Computed values

Compound	Symmetry	Case	Theory	Remark	Result	observed
Ag$_{4}$AuCuSn$_{2}$	Amm2	constrained to the Ni$_{4}$AuCuSn$_{2}$ lattice	WC	-	electronic density of states near the Fermi level (within about 0.2 eV) 0.226 states/eV per atom	-
CrB-type calcium monosilicide	-	uniaxial strain ε = -2% along [010]	AM05	-	electronic density of states near the Fermi level (within about 0.2 eV) 0.439 states/eV per atom; mean carrier speed at the Fermi energy 3.548 10⁵ m/s	-
TiReSe$_{4}$	P$\bar{6}$m2	pressure: 2 GPa	PBE+D3(BJ)	-	electronic density of states near the Fermi level (within about 0.2 eV) 0.715 states/eV per atom; spin polarisation in the vicinity of the Fermi level 22.71 %; largest single-site spin moment (m$_{max}$) 0.247 Bohr magnetons	-
Hf$_{2}$Ge	I4/mcm	-	DFT (PBEsol)	-	electronic density of states near the Fermi level (within about 0.2 eV) 0.399 states/eV per atom	-
rock-salt AgF	Fm-3m	-2.4% uniaxial strain along [001]	revPBE	doubtful	electronic density of states near the Fermi level (within about 0.2 eV) 0.161 states/eV per atom	-
Ni$_{2}$MnGa	Fm$\bar{3}$m	-	DFT (r2SCAN)	-	electronic density of states near the Fermi level (within about 0.2 eV) 0.677 states/eV per atom; mean carrier speed at the Fermi energy 4.366 10⁵ m/s; spin polarisation in the vicinity of the Fermi level -48.00 %; largest single-site spin moment (m$_{max}$) 3.694 Bohr magnetons	ordered moment 2.27 μB (for Mn, 230 K, Mn on Mn site)
WTi$_{3}$N$_{4}$	P$\bar{3}$m1	-	DFT (PBE)	-	electronic density of states near the Fermi level (within about 0.2 eV) 0.593 states/eV per atom	-
infinite-layer CaCuO$_{2}$	-	+1.2% (001) biaxial strain	DFT (r2SCAN)	-	electronic density of states near the Fermi level (within about 0.2 eV) 0.173 states/eV per atom; mean carrier speed at the Fermi energy 6.756 10⁵ m/s	-
Pt$_{2}$Al$_{3}$	P$\bar{3}$m1	(0001) in-plane biaxial strain of -2.4%, no out-of-plane cell relaxation	DFT (PBE)	-	electronic density of states near the Fermi level (within about 0.2 eV) 0.165 states/eV per atom	-
MgCuO2	Cmme	-	DFT (r2SCAN)	-	electronic density of states near the Fermi level (within about 0.2 eV) 0.259 states/eV per atom; total energy with respect to the P21/m structure -58.53 meV per atom	-
Hf$_{4}$PtCd	C2/m	-	TPSS	-	electronic density of states near the Fermi level (within about 0.2 eV) 0.605 states/eV per atom	-
VPtS4	P2/m	lattice fixed to that of VPtSe4	PBE+D3(BJ)	-	electronic density of states near the Fermi level (within about 0.2 eV) 0.469 states/eV per atom; spin polarisation in the vicinity of the Fermi level 70.62 %; largest single-site spin moment (m$_{max}$) 1.222 Bohr magnetons	-
PbHg2SSe2	P-3m1	-	revPBE	-	electronic density of states near the Fermi level (within about 0.2 eV) 0.167 states/eV per atom	-
TiMoN$_{2}$	P4/mmm	-	DFT (PBE)	-	electronic density of states near the Fermi level (within about 0.2 eV) 0.602 states/eV per atom; mean carrier speed at the Fermi energy 5.201 10⁵ m/s	-
Ti4CoAlN2	P-6m2	-1.5% uniaxial strain along [0001]	DFT (PBEsol)	-	electronic density of states near the Fermi level (within about 0.2 eV) 0.704 states/eV per atom; E$_{strained}$ − E$_{unstrained}$ 2.536 meV per atom; σ (uniaxial, tension positive) -4.330 GPa	-
InGaAsSb	R3m	-	DFT (PBE)	-	electronic density of states near the Fermi level (within about 0.2 eV) 0.117 states/eV per atom	-
VSSe	P6$_{3}$mc	constrained to the SnSSe lattice	DFT (LDA)	-	electronic density of states near the Fermi level (within about 0.2 eV) 1.265 states/eV per atom; spin polarisation in the vicinity of the Fermi level 88.11 %; largest single-site spin moment (m$_{max}$) 1.168 Bohr magnetons	-
Ti2CN	R-3m	-2% biaxial strain in the (0001) plane	DFT (PBE)	-	electronic density of states near the Fermi level (within about 0.2 eV) 0.326 states/eV per atom; E$_{strained}$ − E$_{unstrained}$ 14.49 meV per atom; direction-averaged in-plane stress σ$_{ip}$ (positive for tension) -12.00 GPa	-
CuAl$_{2}$ (copper dialuminide)	Cmcm	-	DFT (PBEsol)	-	electronic density of states near the Fermi level (within about 0.2 eV) 0.342 states/eV per atom; intraband plasma frequency ω$_{p}$ (isotropic average) 9.856 eV; direction-averaged resistivity scaling figure of merit (ρ$_{0λ}$) 6.249 10⁻¹⁶ Ω m²	-
Nb$_{2}$MoRu$_{3}$Si$_{3}$	Amm2	-	DFT (r2SCAN)	-	electronic density of states near the Fermi level (within about 0.2 eV) 0.652 states/eV per atom	-
NbTi$_{3}$Si$_{3}$Ge	Pm	-	DFT (PBEsol)	-	electronic density of states near the Fermi level (within about 0.2 eV) 0.585 states/eV per atom	-
In$_{2}$TeP	Imma	pressure: 4 GPa	DFT (LDA)	-	electronic density of states near the Fermi level (within about 0.2 eV) 0.185 states/eV per atom	-
Pd$_{4}$GeSi$_{3}$	R3	-	DFT (PBE)	-	electronic density of states near the Fermi level (within about 0.2 eV) 0.303 states/eV per atom	-
B2 TaRu	Pm-3m	-	TPSS	-	electronic density of states near the Fermi level (within about 0.2 eV) 1.492 states/eV per atom; mean carrier speed at the Fermi energy 3.327 10⁵ m/s	-